Simulation summary

Formula; Case; Theory; Ground-state q_Bader(Al) [e]; Shift in the QTAIM atomic charge of Al from its value in the defect-free crystal [e]
corundum (aluminium oxide); Pd dopant on an Al site, charge +1, atom: Al with 6 O at 1.82 to 2.04 Å, 2.7 Å from the defect; r2SCAN; 2.51; 0.00